Calculated properties

crystal & space group & method & remark & net spin moment [μB/atom] \\
\hline
rhombohedral Zn$_7$Sr$_2$ & R-3m & r2SCAN meta-GGA & - & 0.0 \\
rhombohedral MnCaF$_6$ & R-3 & r2SCAN+U & the magnetic order is undecided & 0.4 \\
Cu2ZnSiTeSe3 & Cm & HSE06 hybrid DFT & - & 0.0 \\
hexagonal GaBaGe & P6$_3$/mmc & r2SCAN meta-GGA & - & 0.0 \\